First-principles data

Formula, System, Theory, Remark, Result
reaction Rh(cod)(Cp)* → Rh(cyclo[CH2CH2CHCHCH2CHCHCH])(Cp)* + H* on Rh(211) precovered with 1.1 (Cp) per nm², "1.78 nm² cell, cod: 1,5-cyclooctadiene", optB88-vdW//rev-vdW-DF2, "the same calculation in rev-vdW-DF2 missed its lab check on clean surfaces' barriers; an adsorbate's ring lies on the surface, and has nearly left its metal", forward activation barrier from the adsorbed reactant 0.76 eV
MoOCl3* → MoOCl2* + Cl* on Mo(110) precovered with 23.2 B/nm², 1.12 nm² surface supercell, RPBE//rev-vdW-DF2, -, forward activation barrier from the adsorbed reactant 0.22 eV; saddle-point energy with respect to the gaseous reactant -1.37 eV; difference in gas-referenced transition-state energy between the covered and clean surfaces (covered − clean) 1.64 eV
BHF* → BF* + H* on Ir(100), -, rev-vdW-DF2, this method missed its lab check; the saddle is mainly another motion than the bond's breaking, forward activation barrier from the adsorbed reactant 0.00 eV